Simulation summary

Formula; Space group; System; Method; Mean ratio of phonon line width to phonon frequency at 200 K (DFT-BTE, r2SCAN) [%]; off-diagonal share of the lattice thermal conductivity at 200 K from r2SCAN Boltzmann transport [%]
CsMoBr4; P21/c; temperature: 200; Boltzmann equation in r2SCAN; 3.71; 32.08